Q: What does GGA-PBE give for chalcopyrite CuGaTe2 (I-42d) (-0.75% uniaxial strain along [001])?
A: The energy relative to the unstrained cell is 0.226 meV/atom and the uniaxial stress, positive in tension is -0.324 GPa.

Task: estimate the PET-OMat-S+D3(BJ) (machine-learned potential) result for a sheet of gallium telluride (+1.6% in-plane biaxial strain).
Answer: lowest optical phonon at the zone centre (negative if imaginary) 40.70 cm⁻¹

Q: What does SCAN give for CoV2 (Fm-3m)?
A: The density of states within about 0.2 eV of the Fermi level is 1.554 states/eV per atom and the mean Fermi velocity is 2.576 10⁵ m/s.

Q: What does PET-OMat-S (machine-learned potential) give for Hf3RuN2 (Cc)?
A: The volume is 14 Å³ per atom.